Calculated properties

formula, space group, system, functional, remark, CBM effective mass [m₀]
Al₂In₂Li₄Se₃S₅, No. 1, +1% biaxial strain in the (100) plane, DFT-r2SCAN, -, 0.36
AlO, Imm2, -3% biaxial strain in the (010) plane, TASK, doubtful, 0.56
NaLiBeGeSe4, I-4, -1% uniaxial strain along [001], DFT-PBEsol, -, 0.65
SnKRbCl₆, No. 82, -, HLE16, -, 0.94
Cs4Mg2Cd2Sb3As, Fmm2, at 2 GPa, mBJ, -, 0.26
C6H7IO3, P1, -, r²SCAN+D3(BJ), -, 1.99
AuNaRb₂H₆, No. 139, -, TASK, -, 1.01
InYN₂, No. 12, -, DFT-PBEsol, -, 0.17